DFT results

extra H atom placed interstitially in amorphous In-Ga-Sn-Zn oxide with In:Ga:Sn:Zn = 2:1:1:2 by r²SCAN + transition-state theory (remark: a learned potential made the glass; the activation energy is too high, to judge by measurements on In-Ga-Zn oxides) => standard deviation over samples of the activation energy of the defect's diffusivity at charge +1, 100 to 400 °C 0.19 eV
O-vacancy defect in a-In-Ga-Zn-O of metal composition In:Ga:Zn = 2:1:2 (atomic) by HSE06 (relaxed in HSE06) + transition-state theory with r²SCAN prefactors (remark: a learned potential made the glass; not checked against measurements) => standard deviation over samples of the activation energy of the defect's diffusivity at charge +2, 100 to 400 °C 0.11 eV
hydrogen interstitial defect in a-In-Si-O, In/Si = 14/1 by HISS + transition-state theory with r²SCAN prefactors (remark: a learned potential made the glass; the activation energy is too high, to judge by measurements on In-Ga-Zn oxides) => standard deviation over samples of the activation energy of the defect's diffusivity at charge +1, 100 to 400 °C 0.15 eV